Computed values

crystal & system & method & remark & Gibbs free energy barrier at 25 °C (largest rise from the reactants or any preceding minimum) [kJ/mol] \\
\hline
aqueous-phase reaction of HF with SiH(SiH$_3$)$_2$-SiH$_3$ (Si cluster model) that breaks the Si-Si bond & with 3 extra explicit water molecules and 1 M etchant, via an associative route other than the lowest route identified & ωB97M-V/C-PCM//B3LYP-D4 & this method missed its lab check & 128.8 \\
aqueous Si-Ge scission with HF$_2$⁻ as the etching species (SiH$_2$(GeH$_3$)-GeH$_3$ cluster for SiGe) & with 3 extra explicit water molecules and 1 M etchant, via an associative route other than the lowest route identified & DLPNO-CCSD(T)/CBS//B3LYP-D4 plus ωB97M-V/SMD solvation & this method missed its lab check; rough, as a constrained structure stands in for a saddle; ωB97M-V's barriers for Ge and SiGe are far above those from measured etch rates & 95.8 \\